First-principles data

Within HSE, CsRbO (F-43m) is found to have a formation energy from the elements of -0.86 eV per atom.

C<sub>2</sub>S<sub>2</sub>Sc<sub>3</sub>Y (P3m1) was studied in GGA-PBEsol (remark: without LO-TO splitting), where its highest Γ-point phonon frequency equals 584 1/cm.

Nb2TiSiC4 (P3m1) was studied in MS1, where its average volume per atom equals 13.0 Å³ per atom.

Within HSE, AlGa<sub>3</sub>NP<sub>2</sub>Sb (Pmm2) is found to have an average volume per atom of 19.1 Å³ per atom.

Ba<sub>2</sub>GeZn (Fm-3m) (lattice fixed to that of Ba<sub>2</sub>ZnSn) was studied in GGA-PBEsol (remark: without LO-TO splitting), where its highest Γ-point phonon frequency equals 91 1/cm.

Within BEEF-vdW, BaSrNi2Si2 (Imma) is found to have an average volume per atom of 25.4 Å³ per atom.

Within r²SCAN, Zr3IrCoNiAl3 (P-6) is found to have a formation energy from the elements of -0.75 eV per atom.

Within r²SCAN, Ca2ZnNi2 (Immm) (+0.8% biaxial strain in the (100) plane) is found to have a density of states N(E) averaged over approximately E<sub>F</sub> ± 0.2 eV of 0.500 states/eV per atom, an energy relative to the unstrained structure of 0.659 meV/atom and an average of the two in-plane principal stresses (tension taken as positive) of 0.685 GPa.

Al<sub>5</sub>AsP<sub>4</sub> (I-4) (external pressure of 1 GPa) was studied in GGA-PBEsol, where its calculated electronic band gap equals 1.39 eV.

Ca2NbO3 (C2/m) was studied in r²SCAN, where its elastic-constant Debye temperature T<sub>D</sub> equals 574.8 K.

Within r2SCAN+SOC, GeS<sub>4</sub>Sn (P2<sub>1</sub>) is found to have a m<sub>e</sub>* of 0.48 m₀.

Within LDA, HgMgS<sub>4</sub>Zn<sub>2</sub> (R3m) (-2.4% biaxial strain parallel to (0001)) is found to have an average volume per atom of 20.4 Å³ per atom.